Computed values

HSE06 gives a complex of an interstitial hydrogen atom and a vacant silicon site in β-Si3N4 (total magnetization (μB): 1 for q = -2, 0 for q = -3) (remark: one charge is never the lowest (negative U)) an offset ΔQ of the potential energy curve minima for charge states -2 and -3 of 1.30 amu^½ Å and a largest atomic displacement between the -2 and -3 charge states of 0.14 angstrom.